1. La8P4Se3 in C2/m: r2SCAN+rVV10 formation energy from the elements -1.91 eV atom⁻¹
2. AlInMg₁₄ in P4/mmm: r2SCAN formation energy from the elements -0.01 eV atom⁻¹
3. Hg₂Li₃Tl in P4/mmm: r2SCAN formation energy from the elements -0.34 eV atom⁻¹
4. Ca₅Rh₂Sb in I4/mcm: r2SCAN formation energy from the elements -0.64 eV atom⁻¹
5. AlAu₂CaGa in I4̄m2: r2SCAN formation energy from the elements -0.63 eV atom⁻¹
6. CaCu₂O₂₀Si₈ in P4̄2₁c: r2SCAN formation energy from the elements -2.61 eV atom⁻¹
7. C23H27N3O3S in P1: r2SCAN+rVV10 formation energy from the elements -0.16 eV atom⁻¹
8. BiCo₂Sc₅ in I4/mcm: r2SCAN formation energy from the elements -0.34 eV atom⁻¹